Crystal, Space group, System, experiment, Functional, Remark, Result
LaYNi₂C₄, "Pmm2, no. 25", (1+1) SL, -, LDA, -, density of states within about 0.4 eV of the Fermi energy 0.376 states/eV per atom
cadmium iodide (CdI₂), -, nanosheet, -, LDA, -, valence band maximum below the vacuum level 6.3 eV
CoNiCu₂, "P2/c, no. 13", (2+2) SL, -, EAM (force field), -, mean atomic volume 12 Å3/atom
Li₂AgAuPd₂O₄, "Pmm2, no. 25", (1+1) SL, -, PBE, -, average distance from Au to its 2 nearest neighbors 2.252 Å
TiVGe₂Si₂, "F222, no. 22", (1+1) SL, -, PBE, -, formation energy per atom -0.4 eV per atom
Cu2AgIn, P4/mmm, -, -, PBEsol, -, formation energy per atom 0.0 eV per atom
indium(III) telluride (In₂Te₃), -, "nanosheet, parallel bilayer, Te-on-In stacking", -, r2SCAN+D3(BJ), -, calculated energy band gap 0.0 eV
InGaO₃ II, -, -, "InGaO3 (β-Ga2O3 type, C2/m): band gap 3.3 eV (approximate)", HSE06, -, calculated energy band gap 3.5 eV
SiSSe, -, "sheet, two layers, turned 180°, Se over Si", -, r2SCAN+D3(BJ), doubtful, electron affinity (EA) 5.5 eV
gallium selenide (GaSe), -, "nanosheet, bilayer, parallel stacking, Se over Se", -, rVV10, -, calculated minimum vertical band gap 1.594 eV
InGaAsP, Pmm2, 1 + 1 superlattice, -, PBE, -, average distance from In to its 4 nearest neighbors 2.603 Å
Pd₂GeSi, "Pmc2₁, no. 26", -, -, r2SCAN, -, length of lattice vector a 3.496 Å; b-axis lattice constant 6.214 Å; cell parameter along the c axis 5.698 Å; ρ 8.411 g/cm^3; ⟨d_NN⟩ 2.463 Å; average distance from Pd to its 6 nearest neighbors 2.549 Å
indium monotelluride (InTe), -, "nanosheet, bilayer, parallel stacking, Te over Te", -, HSE06, -, calculated minimum vertical band gap 1.927 eV
SnBiSbTe₄, -, "nanosheet, 180°-twisted bilayer, Te-on-Bi stacking", -, rVV10, doubtful, electron affinity (EA) 4.6 eV
Cd₂ZnSeSTe, "Pmn2₁, no. 31", (2+2) SL, -, PBE, -, mean atomic volume 28 Å3/atom
zinc-blende AlP, F-43m, -, band gap 2.45 eV (300 K), GW (G0W0 from PBE), -, calculated energy band gap 2.4 eV
SnPbP₂, "P2/c, no. 13", (2+2) SL, -, MACE-MPA-0 (machine-learned potential), -, formation energy per atom 0.0 eV per atom
TaVNb2As2P2, Pmn21, 2 + 2 superlattice, -, PBEsol, -, average distance from V to its 6 nearest neighbors 2.467 Å
IrPd, "Pmmn, no. 59", (2+2) SL, -, PBEsol, -, formation energy per atom 0.1 eV per atom
tantalum disulfide (TaS₂), -, "nanosheet, double layer, 180° relative rotation, S facing a hollow of the other layer", -, rev-vdW-DF2, -, density of states within about 0.2 eV of the Fermi energy 0.746 states/eV per atom
Sb₂SeTe₂, -, "nanosheet, 180°-twisted bilayer, Se-on-Sb stacking", -, PBE+D3(BJ), -, calculated energy band gap 0.4 eV
Ni6GaGe, P4/mmm, 1 + 1 superlattice, -, r2SCAN+rVV10, -, maximum local spin moment 0.316 μB
TaTiNb₂C₂, "P3m1, no. 156", (1+1) SL, -, PBE, -, ρ 8.778 g/cm^3; ⟨d_NN⟩ 2.177 Å; length of lattice vector a 3.110 Å; cell parameter along the c axis 9.904 Å; average distance from Ta to its 3 nearest neighbors 2.189 Å; average distance from Ti to its 3 nearest neighbors 2.152 Å
K₂TlInO₂Se₂, "Pmm2, no. 25", (1+1) SL, -, LAK, -, density of states within about 0.4 eV of the Fermi energy 0.143 states/eV per atom